DFT results

| Formula | Symmetry | Theory | Formation energy per atom [eV atom⁻¹] |
|---|---|---|---|
| In₂Se₅ | C2, no. 5 | rev-vdW-DF2 | -0.32 |
| Nb₇TiMgGe₄C₆ | Pm, no. 6 | r2SCAN meta-GGA | -0.53 |